First-principles data

- Y2Ir2Sn (C2/c), 119Sn Mössbauer spectrum: r²SCAN Sn Mössbauer isomer shift with respect to CaSnO₃ or SnO₂ 1.55 mm/s, Sn quadrupole splitting 0.65 mm/s, electric field gradient Vzz at Sn -7.10 ×10²¹ V/m², (Vxx − Vyy)/Vzz at the Sn site 0.83
- tetragonal Ca₂PoF₂ (I4/mmm): r²SCAN shifted to the HSE06 gap RI at 589 nm (polarization ⊥ c) 2.66, index of refraction along c at a wavelength of 589 nm 2.23
- monoclinic LaPdAu₁₁ (C2/m): r²SCAN absorption cross section per unit volume of a small sphere in water from 400 to 700 nm 21 μm²/μm³, absorption cross section per unit volume of a small sphere in water from 700 to 1350 nm 4.4 μm²/μm³
- Na3NdEr2Se6 (C2/m): r²SCAN+rVV10 average volume per atom 25 Å3/atom